Simulation summary

HfTiSn (P63/mmc)
functional: optB88-vdW
remark: doubtful: it includes the strain energy of another functional's geometry
ΔE_mix vs. P63/mmc Ti₂Sn and P63/mmc Hf₂Sn: 78.66 meV atom⁻¹

HfTi₃Sn₂ (Amm2)
functional: PET-OMAD-S (machine-learned potential)
ΔE_mix vs. P63/mmc Ti₂Sn and P63/mmc Hf₂Sn: 54.78 meV atom⁻¹